Computed values

| compound | system | method | remark | result |
|---|---|---|---|---|
| amorphous InGaZnO4 quenched at 270 K/ps | O atom (neighbours Ga at 1.82 Å (which has 4 O), In at 2.14 Å (5 O), In at 2.20 Å (6 O)), pristine, quenched model 4, 1 eV broadening, energies calibrated against the measured ZnO peak | LAK with a full core hole on r2SCAN geometries | such values missed their lab check; a learned potential made the glass | onset of the O K-edge absorption (where the cross-section reaches 0.25 Mb) 531.58 eV; centroid of the O K-edge absorption (over 528 to 548 eV) 538.51 eV; peak energy of the O K-edge absorption (1st of 4 peaks) 533.7 eV; peak energy of the O K-edge absorption (2nd of 4 peaks) 535.7 eV; peak energy of the O K-edge absorption (3rd of 4 peaks) 538.8 eV; peak energy of the O K-edge absorption (4th of 4 peaks) 547.0 eV |
| amorphous Si3N4 with surface densities of 4.3 NH2 and 4.3 NH per nm² | reaction N-H* + Hf(OtBu)4 → N-Hf(OtBu)3* + tBuOH (Hf(OtBu)4 = tetrakis(tert-butoxo)hafnium) at a full inhibitor layer of acetylacetone (enol) (bound by Hacac + NH2* → C5H7O2* + NH3; 3.4 per nm²), less one molecule per cell,, in-plane cell area 1.16 nm², pressure of the gas 10 Pa | transition-state theory on rev-vdW-DF2//r2SCAN+rVV10 | not checked against measurements; a higher saddle may lie on the way; crowded by its periodic images; its edge-sharing tetrahedra may be unusually reactive; one patch of a glass that a learned potential made; the slab has a lower form; with estimated vibrations | Arrhenius activation energy of the reaction from the adsorbed state (250 °C) 4.15 eV; log10 of the rate constant of the reaction from the adsorbed state in s⁻¹ (250 °C) -26.9 |
| N2 adsorbed on Si(110)-(1×1)-H with monolayer H termination of the top Si atoms | intact molecule, surface coverage 0.80 nm^-2 | r2SCAN+rVV10 | not checked against measurements | adsorption energy (negative if bound) -0.08 eV |
| amorphous MoO3 slab with a surface OH density of 4.1 per nm², modeling the native oxide on molybdenum | reaction MoOF4 → MoOF3* + F*, 1.46 nm² of surface per supercell | optB88-vdW//r2SCAN+rVV10 | r2SCAN+rVV10 missed its lab check on barriers; from a constrained structure, not a true saddle; one patch of a glass that a learned potential made | activation barrier (from the adsorbed state) 1.13 eV; transition-state energy (relative to the separated reactants) 0.12 eV |
| Al2O3/cation-terminated In0.5Ga0.5As(001) | O atom (bonded to 3 Al at 1.76 to 1.90 Å; 4.1 Å from the defect's centre; 2.8 Å into the amorphous Al2O3 from the interface) at an O vacancy (charge 0; 5.8 Å into the amorphous Al2O3 from the interface) in a stack | HSE06 | one small model of the interface; the alloy is an ordered stand-in | intrinsic-atomic-orbital (IAO) charge of O (ground state) -0.91 e |
| oxygen vacancy near the a-Al2O3/a-SiO2 interface | 0.9 Å into the amorphous SiO2 from interface 1, total charge 0, reaction: Si-Si + H2 → Si-H + H-Si | r2SCAN+rVV10 | one path at one site in one model; not checked against measurements | forward barrier 2.65 eV; reverse barrier 1.77 eV; reaction energy (final less initial state) 0.88 eV |
| sapphire (Al2O3) | Mn_i center | r2SCAN | - | Bader charge of the Mn atom (defect charge +4) 1.89 e; Bader charge of the Mn atom (defect charge +3) 1.53 e; Bader charge of the Mn atom (defect charge +2) 1.12 e; Bader charge of the Mn atom (defect charge +1) 0.59 e |
| reaction Ru(acac)2(CO)2* + H* → Ru(acac)(CO)2* + Hacac* on Ru(10-15) | Hacac: acetylacetone (enol), acac: acetylacetonate | r2SCAN+rVV10//rev-vdW-DF2 | this method puts whole depositions too far uphill | reaction energy (each species adsorbed separately) -2.18 eV |
| gas-phase reaction [Mo(OiPr)4]2 → 2 Mo(OiPr)4 | - | a collision-limit estimate on ωB97M-V//PBE0-D3(BJ) | not checked against measurements; a ground state's spin is unsure | log10 of an upper bound on the high-pressure rate constant in s⁻¹ (200 °C) 0.7; log10 of an upper bound on the high-pressure rate constant in s⁻¹ (300 °C) 4.5; log10 of an upper bound on the high-pressure rate constant in s⁻¹ (400 °C) 7.2 |
| free-standing (-101) slab of monoclinic (P21/c) HfO2 with 8 cation layers | 1 O removed per 35 Å² of each surface, with 2 F added in place of each | HSE06 on r2SCAN+rVV10 geometries | not checked against measurements | surface energy (mean of both faces, relative to the crystal and free HF and H2O at 0 K) 0.19 J/m²; energy relative to the bulk monoclinic (P21/c) phase and free HF and H2O at 0 K 51.2 meV per cation; energy change from the bare film (per O replaced by 2 F, taking up HF and giving off H2O, negative if favorable) -2.767 eV; magnitude of the difference between its faces' vacuum levels 0.00 eV; change in ionisation energy from the bare film (from the bulk band edge, mean of both faces) 1.79 eV |
| metal-insulator-metal stack of monoclinic (010) HfO2 with (001) TiN electrodes | interstitial O (2.1 Å into the monoclinic HfO2(010) from the electrode's outer plane; nearest its centre are O at 0.0 Å, Hf at 2.1 Å and Hf at 2.2 Å) in a stack | PBEsol on r2SCAN geometries | atoms' shifts narrowly missed their lab check; one small model of the interface; the stack has a lower, rebuilt form; includes a wider rearrangement of the stack; atoms move off their sites | initial-state Hf 4f binding-energy shift caused by the defect (one atom 2.1 Å from the defect's centre) -0.83 eV; initial-state Hf 4f binding-energy shift caused by the defect (one atom 2.2 Å from the defect's centre, the lower in value of 2 sorts there) 0.23 eV; initial-state Hf 4f binding-energy shift caused by the defect (one atom 2.2 Å from the defect's centre, the higher in value of 2 sorts there) 0.36 eV; initial-state Ti 2p binding-energy shift caused by the defect (one atom 2.2 Å from the defect's centre) -0.03 eV; initial-state O 1s binding-energy shift caused by the defect (one atom 2.5 Å from the defect's centre) -1.12 eV; initial-state O 1s binding-energy shift caused by the defect (one atom 2.8 Å from the defect's centre, the lower in value of 2 sorts there) -0.35 eV |
| the gas-phase reaction LaCl2(OEt) → LaCl2 + OEt | - | r2SCAN-D4//PBE0-D3(BJ) | not checked against measurements | bond dissociation enthalpy at 298 K 466.8 kJ/mol |
| an adlayer of CHC on Si-terminated TiSi(210) (axes b < c < a) | 0.97 nm² cell | optB88-vdW//rev-vdW-DF2 | not checked against measurements; the surface itself rearranges; lies above a mixture of thinner and denser layers in rev-vdW-DF2 | mean formation energy per adsorbate (5.1 per nm², against CH4(g) and H2(g)) 3.03 eV |
| fluorinated hexagonal wurtzite (P6_3mc) ZnO(10-10) with 11.9 F/nm² | ligand transfer F* + GeCl4 → Cl* + GeFCl3, which hands Cl to a top Zn atom (originally bonded to 4 F and 1 O), periodic surface cell, 1.34 nm² in area | HSE06-D3(BJ)//r2SCAN+rVV10 | not checked against measurements; the surface is metastable, as it has a lower form | adsorption energy before reaction (negative if bound) -0.59 eV; reaction energy (from the separated reactants to the separated products) -0.47 eV; reaction energy (from the separated reactants to the adsorbed products, before desorption) -0.97 eV; desorption energy of the gaseous product 0.50 eV |
| amorphous SiO2 film surface with an areal OH density of 4.1/nm² | reaction O-H* + MoCl5 → O-MoCl4* + HCl at a full inhibitor layer of bis(dimethylamino)dimethylsilane (bound by SiMe2(NMe2)2 + H* → SiC4H12N* + C2H7N; 2.1 per nm²), in-plane cell area 1.45 nm², pressure of the gas 10 Pa | transition-state theory on optB88-vdW//r2SCAN+rVV10 | not checked against measurements; one patch of a glass that a learned potential made; the slab has a lower form; with estimated vibrations | log10 of the net rate per site in s⁻¹, ignoring competing reactions (250 °C) -2.4; log10 of the net rate per site in s⁻¹, ignoring competing reactions (400 °C) -2.2; log10 of the net rate per site in s⁻¹, ignoring competing reactions (550 °C) -2.0 |
| otherwise H-saturated Si(110) | reaction Br* + H* → HBr(g) (recombinative desorption) at two bonded surface atoms (Si-Br and Ge-H), slab model with a 1.25 nm² lateral cell | transition-state theory on RPBE//r2SCAN+rVV10 | r2SCAN+rVV10 missed its lab check on barriers; the products lie above the transition state | log10 of the rate constant of crossing the barrier in s⁻¹ (400 °C) -1.9; log10 of the rate constant of crossing the barrier in s⁻¹ (600 °C) 1.6; log10 of the rate constant of crossing the barrier in s⁻¹ (800 °C) 3.9; log10 of the rate constant of crossing the barrier in s⁻¹ (1000 °C) 5.4 |